bare GaAs(110), surface Ga atom (bonded to 3 As, and to Cl of the adsorbate; 0.3 Å below the adsorbate-free surface's top heavy atom) beside the adsorbed product of the step MoO2Cl2 → MoO2Cl* + Cl*, coverage 0.74 per nm² | r²SCAN ΔSCF on r²SCAN+rVV10 geometries (remark: its lab check passed, but had no case like this; its calibration, in a metal, may not carry over; the product may have lower forms) | Ga 2p3/2 binding energy (referenced to the vacuum level of the adsorbate-free surface, calibrated to one measured line) 1122.05 eV
bare Ru(0001) surface, C atom (bonded to 3 H and Si; one of 3 alike) of intact adsorbed SiMe3(OEt), θ = 0.99 nm⁻² | RPBE ΔSCF on r²SCAN+rVV10 geometries (remark: not checked against measurements; at best metastable, as a reacted form is lower; the hole is probably overscreened in this small cell; a charge-transfer final state, so the main line may lie higher) | core-level C 1s binding-energy shift (relative to C bonded to 3 H and Si in gaseous SiMe3(OEt), after adding the adsorbate-free surface's work function) 0.21 eV
(102) twin boundary in monoclinic ZrO2 | r2SCAN meta-GGA (remark: not checked against measurements) | work of separation, W_sep 1.97 J/m²
bond scission in a free Si2H5Cl molecule to form SiH2Cl and SiH3, parent molecule: chlorodisilane | PBE0-D3(BJ)//ωB97X-D3(BJ) (remark: not checked against measurements) | BDE at 0 K 3.15 eV
fluorinated β-Ga2O3(010) with 11.6×10¹⁴ F/cm², ligand transfer F* + SiCl4 → Cl* + SiFCl3, which hands Cl to a top Ga atom (originally bonded to 3 F and 2 O; already with 1 Cl in place of as many F), 1.37 nm^2 surface supercell | transition-state theory on RPBE//r²SCAN+rVV10 (remark: r2SCAN+rVV10 missed its lab check on barriers; a lower path may exist; the surface is metastable, as it has a lower form) | common logarithm of the reaction frequency per free site in s⁻¹ at 150 °C, gas supplied at 1 Torr -20.7 | common logarithm of the reaction frequency per free site in s⁻¹ at 250 °C, gas supplied at 1 Torr -16.5 | common logarithm of the reaction frequency per free site in s⁻¹ at 350 °C, gas supplied at 1 Torr -13.6
amorphous mixed oxide of indium, gallium and zinc in the atomic proportions 2:2:1, O atom (neighbours Zn at 1.89 Å (which has 4 O), In at 2.05 Å (5 O), In at 2.07 Å (6 O)), defect-free, melt-quenched sample 2, broadened by 1 eV, energy scale aligned to the experimental peak of ZnO | r²SCAN with half a core hole (remark: not checked against measurements; a learned potential made the glass) | O K-edge absorption intensity at the top of peak 1 of 4 (as a cross section) 0.58 Mb | O K-edge XANES peak height (absolute cross section, 2nd of 4 peaks) 0.95 Mb | maximum cross-section of the 3rd of 4 peaks in the O K-edge absorption spectrum 0.95 Mb | photoabsorption cross-section σ at O K-edge peak 4 of 4 0.70 Mb
a-InGaZnO4 (low density, 4.75 g/cc), O vacancy holding two H (charge +1; as two H on metals; the missing O was bonded to 2 In and 1 Ga; nearest metals Ga at 1.7 Å, In at 2.0 Å, In at 2.4 Å, Ga at 3.3 Å and Zn at 3.9 Å) | LAK on r²SCAN geometries (remark: not checked against measurements; a learned potential made the glass; the structure isn't a minimum in HSE06; this form is never the stable one in HSE06) | overall ESR hyperfine broadening from In, Ga and H nuclei (standard deviation σ) 29.0 mT | rms width of the whole ESR spectrum from In, Ga and H hyperfine coupling with the dominant nucleus omitted 21.5 mT | effective fraction of the ~170-atom cell over which the spin is delocalised (participation ratio) 0.023
gas-phase reaction Ru(dmap)3 → Ru(dmap)2 + dmap, dmap: 1-dimethylamino-2-propoxo | a collision-limit estimate on ωB97M(2)//PBE0-D3(BJ) (remark: not checked against measurements; a ground state's spin is unsure) | common logarithm of an upper bound on the high-pressure-limit rate constant in s⁻¹ at 200 °C -10.4 | common logarithm of an upper bound on the high-pressure-limit rate constant in s⁻¹ at 300 °C -4.7 | common logarithm of an upper bound on the high-pressure-limit rate constant in s⁻¹ at 400 °C -0.7
a free-standing (101) film of 8 cation layers cut from polar orthorhombic (Pca21) HfO2, polar axis c, with 1 HCl taken up on each face per 36 Å² cell | r²SCAN+rVV10 (remark: not checked against measurements; it may have no barrier to the lower form; only metastable) | effective co-ordination number of cation layer 1, counting inwards from the face with positive bound polarisation charge 5.9 | effective co-ordination number of cation layer 2, counting inwards from the face with positive bound polarisation charge 6.5 | effective co-ordination number of cation layer 3, counting inwards from the face with positive bound polarisation charge 6.7 | effective co-ordination number of cation layer 4, counting inwards from the face with positive bound polarisation charge 6.5 | effective co-ordination number of cation layer 5, counting inwards from the face with positive bound polarisation charge 6.4 | effective co-ordination number of cation layer 6, counting inwards from the face with positive bound polarisation charge 6.5
tetragonal diplatinum silicide [I4/mmm, tetragonal], paired Pt and Si vacancies | PBEsol + transition-state theory with r²SCAN vibrations (remark: the same calculation in r2SCAN missed its lab check on diffusion in compounds; a lower path may exist) | log10 Dd ∥ c (defect diffusivity in cm²/s, T = 300 °C) -12.6
CH2NCCH adsorbed on Al/Co-terminated CoAl(110) | RPBE//rev-vdW-DF2 (remark: the same calculation in rev-vdW-DF2 missed its lab check on binding energies) | adsorption free energy in the harmonic approximation at 200 °C and 10 Pa -0.78 eV | adsorption free energy in the harmonic approximation at 300 °C and 10 Pa -0.48 eV | adsorption free energy in the harmonic approximation at 400 °C and 10 Pa -0.18 eV
an isolated pair of neutral Y and Sb atoms, lowest electronic state found, classical scattering by the repulsive part of the potential, by centre-of-mass energy | scalar-relativistic PBE0 (remark: not checked against measurements) | transport cross-section σtr at E = 100 eV 5.53 Å² | transport cross-section σtr at E = 300 eV 3.40 Å² | transport cross-section σtr at E = 1000 eV 1.86 Å² | transport cross-section σtr at E = 3000 eV 0.992 Å²
Mo(C6H6)2 adsorbed on Mo(110) with an H precoverage of 4.6 nm⁻², cell cross-section 1.75 nm^2 | optB88-vdW//rev-vdW-DF2 (remark: the same calculation in rev-vdW-DF2 missed its lab check on clean surfaces) | Ead (negative = bound) -1.82 eV | ΔE_ads relative to the clean surface (positive = weaker adsorption) 0.06 eV
dried amorphous SiO2 surface with strained, exposed Si and a free OH density of 1.4 nm⁻², Hf atom (bonded to 4 Cl, and to O of the surface) of intact adsorbed HfCl4, θ = 0.69 nm⁻² | PBEsol ΔSCF on r²SCAN+rVV10 geometries (remark: its lab check passed, but had no case like this; one small patch, and a learned potential made the glass; the surface is metastable, as it has a lower form; its calibration, in a metal, may not carry over; at best metastable, as a reacted form is lower; less sure for a transition metal in a compound) | Hf 4f7/2 binding energy (referenced to the vacuum level of the adsorbate-free surface, calibrated to one measured line) 23.02 eV
proton bound to O at the 180° domain wall on (11-20) in R3c LiNbO3, for the Y wall, with a charge-+1 defect at (0.875, 0.25, 0.625) in rhombohedral coordinates of the non-polar parent and a wall defect density of 1 per 82 Å² | r²SCAN+rVV10 (remark: not checked against measurements) | DW migration barrier, defect-free, same wall area 0.212 eV
B-ditantalum pentoxide, magnesium interstitial (Mg_i) | DD-RSH-CAM (remark: a lower state may be missing; this method missed its lab check) | E(2+/1+) - E_VBM 5.11 eV | E_CBM - E(2+/1+) 0.54 eV